r2SCAN+U run on Ba1 O9 V4 (space group P2/c) finished: first-order pressure coefficient of the electronic gap = -12.8 meV/GPa, calculated volume deformation potential of the band gap a_V = 1.00 eV, calculated V(∂E_g^dir/∂V) = 1.00 eV, fractional change in magnetic moment per fractional change in volume = 0.17, bulk modulus B = 78.1 GPa
r2SCAN+rVV10 run on S6 Ta2 Ti1 (space group C2/m) finished: magnitude of C_Q(Ta) = 1109 MHz, highest NQR transition frequency for Ta = 238 MHz